Calculated properties

When a surface Si atom (bonded to F and 2 Si, and to C of the adsorbate; 1.4 Å below the adsorbate-free surface's top heavy atom) beside reacted CoCp(CO)2 (inserted into a surface Si-Si bond) on fluorine-passivated Si(100)-2×1 surface with a single F on every dimer atom (areal coverage of 0.85 per square nanometer) is calculated with PBEsol ΔSCF on r2SCAN+rVV10 geometries (remark: its lab check passed, but had no case like this; other products may be lower), the core-level Si 2p3/2 binding energy (from the vacuum level of the adsorbate-free surface, calibrated to one measured line) is 106.60 eV and the core-level Si 2p3/2 binding-energy shift (relative to the substrate's own line) is 0.97 eV.
We ran PBEsol ΔSCF on r2SCAN+rVV10 geometries on a surface Si atom (bonded to 3 O, and to O of the adsorbate; 3.4 Å below the adsorbate-free surface's top heavy atom) beside reacted MeCHO (inserted into a surface Si-O bond) on amorphous SiO2 with 4.1 F per nm² (coverage 0.69 per nm²) (remark: its lab check passed, but had no case like this; one small patch, and a learned potential made the glass; the surface is metastable, as it has a lower form; other products may be lower) and found that its core-level Si 2p3/2 binding energy (from the vacuum level of the adsorbate-free surface, calibrated to one measured line) is 108.92 eV and its core-level Si 2p3/2 binding-energy shift (relative to the substrate's own line) is -0.33 eV.